First-principles data

[r2SCAN] orthorhombic PbCsBr3 [Pnma]: E_f = -1.62 eV/atom
[PET-OMat-S (machine-learned potential)] CuRu4 [Immm], (001)-plane biaxial strain: +2.4%, cell clamped out of plane: strain energy per atom = 27.68 meV atom⁻¹, average of the two in-plane principal stresses (tension taken as positive) = 12.91 GPa